Computed values

Q: What does r2SCAN+rVV10 give for Y₅SiS₄ (I4/m)?
A: The bulk modulus is 93 GPa.